SC16 aluminium arsenide
functional: DFT-r2SCAN
Poisson's ratio (Hill average): 0.224
Vickers hardness (empirical estimate): 7.537 GPa
longitudinal speed of sound in a polycrystal: 5.920 km/s
transverse speed of sound in a polycrystal: 3.531 km/s
elastic Debye temperature: 420.9 K
experiment: AlAs (F-43m): Knoop hardness = 490 kgf/mm², longitudinal speed of sound = 5.7 km/s (approximate, derived from GaAs/AlAs superlattice line frequencies with elastic model, along growth axis, Raman folded acoustic phonons); AlAs (sphalerite, F-43m): Debye temperature = 400 K; AlAs (zincblende, F-43m): Poisson's ratio = 0.26

rhombohedral MnPd in R-3m
functional: DFT-PBEsol
remark: not the ground state
density of states within about 0.2 eV of the Fermi level: 0.738 states/eV per atom
mean Fermi velocity: 4.785 10⁵ m/s
spin polarisation near the Fermi level: -51.72 %
largest spin moment on one atom: 3.644 μB
experiment: MnPd (P4/mmm): ordered moment = 4.4 μB (for Mn, neutron diffraction)

orthorhombic Hg2MgSTe2 in Imm2
functional: DFT-PBEsol
lowest optical phonon at the zone centre (negative if imaginary): 13.89 cm⁻¹

tetragonal Li2O6SnW in P4/m, at 10 GPa
functional: GW (G₀W₀@PBEsol)
computed smallest direct gap: 4.177 eV

trigonal HgMnSSe in P3m1
functional: DFT-PBE
remark: not the ground state
magnetic moment: 1.24 μB/atom

monoclinic GeO8Si2Sn in C2, +2.4% uniaxial strain along [010]
functional: DFT-PBEsol
lowest optical phonon at the zone centre (negative if imaginary): 62.41 cm⁻¹

Mo3Ag in P2/m
functional: DFT-r2SCAN
density of states within about 0.2 eV of the Fermi level: 0.728 states/eV per atom
mean Fermi velocity: 4.014 10⁵ m/s

monoclinic Mo3ReS4Se4 in Pm
functional: PBE+D3(BJ)
density of states within about 0.4 eV of the Fermi level: 0.241 states/eV per atom

tetragonal Ru2TaTi in P4/mmm, +1% uniaxial strain along [001]
functional: DFT-PBEsol
volume: 14.8 Å³/atom

rhombohedral ordered Ge0.125Si0.875 in R3m, -2.25% biaxial strain in the (0001) plane
functional: Tersoff (force field)
volume: 19.7 Å³/atom

BiRuO3 in R3m
functional: DFT-PBEsol
density of states within about 0.2 eV of the Fermi level: 0.668 states/eV per atom
spin polarisation near the Fermi level: -2.42 %
largest spin moment on one atom: 0.226 μB

hexagonal AlB2 (aluminium diboride) in P6/mmm
functional: revPBE
computed band gap: 0.00 eV

trigonal HfSSe in P-3m1, P-3m1 order with 38% unlike pairs
functional: PBE+D3(BJ)
volume: 22.9 Å³/atom

rhombohedral CoMo in R-3m, +1.5% biaxial strain in the (0001) plane, other dimensions held
functional: PET-OMat-S (machine-learned potential)
energy relative to the unstrained cell: 9.011 meV/atom
mean in-plane stress, positive in tension: 7.096 GPa

rock-salt cadmium monosulfide in Fm-3m, +4.5% biaxial strain in the (001) plane
functional: DFT-r2SCAN
energy relative to the unstrained cell: 29.65 meV/atom
mean in-plane stress, positive in tension: 4.838 GPa

rhombohedral CGeSnV in R3m
functional: rev-vdW-DF2
formation energy: 0.38 eV/atom